Computed values

HfCuSiAs in P4/nmm
functional: DFT-r2SCAN
total magnetic moment per atom: 0.00 Bohr magnetons per atom

Sr(001)/CaF2(111) (fluorite structure) stack
functional: r²SCAN+rVV10 with HSE06 band edges
n-type SBH: 1.56 eV

I-4 ZnIn2Se4(001) on R-3m Ba3As2O8(01-15)
functional: r²SCAN+rVV10
ideal work of separation: 0.647 J m⁻²
minimum interfacial distance: 2.13 Å
dipole potential step across the interface: 1.23 eV

Fm-3m Pt(111) on Fm-3m Cu(111), fit 3
functional: r²SCAN+rVV10
ideal work of separation: 4.10 J m⁻²
minimum interfacial distance: 2.42 Å
contact potential difference: 0.770 eV

Na(110)/TaN(10−10) (tungsten carbide structure) stack
functional: r²SCAN+rVV10
ideal work of separation: 1.34 J m⁻²
W_adh (upper limit 2 × metal surface energy): 0.526 J m⁻²
angle of contact: 0 °
interfacial distance: 2.26 Å

P63/mmc Tl(10-10) on R-3c Al6Ge5(10-11)
functional: r²SCAN+rVV10
remark: this method failed a lab check: work of separation
ideal work of separation: 0.787 J m⁻²

TiSe2(0001) (P-3m1)/Sb2TeSe2(0001) (R3m) interface
functional: r²SCAN+rVV10
remark: this method failed a lab check: work of separation
ideal work of separation: 0.306 J m⁻²

FeNi3(100) (Pm-3m)/Zr3GeO8(001) (I-42m) interface
functional: r²SCAN+rVV10
minimum interfacial distance: 1.88 Å
dipole potential step across the interface: -0.495 eV

tetragonal Rb2LaNb2O7Cl in P4/mmm
functional: DFT-r2SCAN
total magnetic moment per atom: 0.00 Bohr magnetons per atom

AlSb(110) (F-43m)/TlSbTe2(10-14) (R-3m) interface
functional: r²SCAN+rVV10
ideal work of separation: 0.744 J m⁻²
minimum interfacial distance: 2.67 Å
dipole potential step across the interface: 0.413 eV

Ru on CdS(0001)
functional: DFT-r2SCAN
interface energy E_int: 1.05 J m⁻²

SrS2(112) (I4/mcm)/InP(110) (F-43m) interface
functional: r²SCAN+rVV10
ideal work of separation: 1.11 J m⁻²
minimum interfacial distance: 2.78 Å
dipole potential step across the interface: -1.17 eV